* ZnGaPS (R3m): Meep, on r2SCAN with the gap of HSE06 polarization extinction ratio (PER) of the wire grid at 365 nm 3.6 dB, wire-grid transmittance T at λ = 365 nm 91 %
* Rh3HgPbS2 (R-3m): Meep, on r2SCAN polarization extinction ratio (PER) of the wire grid at 365 nm 24.8 dB, wire-grid transmittance T at λ = 365 nm 66 %
* YB6 (Pm-3m): Meep, on r2SCAN polarization extinction ratio (PER) of the wire grid at 365 nm 22.2 dB, wire-grid transmittance T at λ = 365 nm 68 %
* MnIrO4 (Cmmm): Meep, on r2SCAN polarization extinction ratio (PER) of the wire grid at 365 nm 12.8 dB, wire-grid transmittance T at λ = 365 nm 62 %
* La4Sn2O (I4/mmm): Meep, on r2SCAN polarization extinction ratio (PER) of the wire grid at 365 nm 21.4 dB, wire-grid transmittance T at λ = 365 nm 65 %
* B2 LaCd: Meep, on r2SCAN polarization extinction ratio (PER) of the wire grid at 365 nm 17.2 dB, wire-grid transmittance T at λ = 365 nm 61 %
* CaRu2IrB2 (Cmmm): Meep, on r2SCAN polarization extinction ratio (PER) of the wire grid at 365 nm 28.8 dB, wire-grid transmittance T at λ = 365 nm 65 %
* Cu2GeTeS2 (Imm2): Meep, on r2SCAN with the gap of HSE06 polarization extinction ratio (PER) of the wire grid at 365 nm 16.6 dB, wire-grid transmittance T at λ = 365 nm 73 %
* Mn3Ni5 (Cmmm): Meep, on r2SCAN polarization extinction ratio (PER) of the wire grid at 365 nm 30.0 dB, wire-grid transmittance T at λ = 365 nm 71 %
* YAgIn2 (Cmcm): Meep, on r2SCAN polarization extinction ratio (PER) of the wire grid at 365 nm 31.3 dB, wire-grid transmittance T at λ = 365 nm 67 %
* Pt3Te2 (Cmcm): Meep, on r2SCAN+rVV10 polarization extinction ratio (PER) of the wire grid at 365 nm 29.1 dB, wire-grid transmittance T at λ = 365 nm 66 %
* Mn3Pd5 (Cmmm): Meep, on r2SCAN polarization extinction ratio (PER) of the wire grid at 365 nm 28.1 dB, wire-grid transmittance T at λ = 365 nm 68 %
* MnCoGe (P63mc): Meep, on r2SCAN polarization extinction ratio (PER) of the wire grid at 365 nm 26.9 dB, wire-grid transmittance T at λ = 365 nm 65 %
* CuIn3Sb2Te2 (P-4m2): Meep, on r2SCAN+rVV10 with the gap of HSE06 polarization extinction ratio (PER) of the wire grid at 365 nm 25.6 dB, wire-grid transmittance T at λ = 365 nm 67 %
* Sr2Bi3Nb3O14 (P-1): Meep, on r2SCAN with the gap of HSE06 polarization extinction ratio (PER) of the wire grid at 365 nm 0.1 dB, wire-grid transmittance T at λ = 365 nm 96 %
* Li4Sn3V5O16 (P1): Meep, on r2SCAN with the gap of HSE06 polarization extinction ratio (PER) of the wire grid at 365 nm 0.6 dB, wire-grid transmittance T at λ = 365 nm 94 %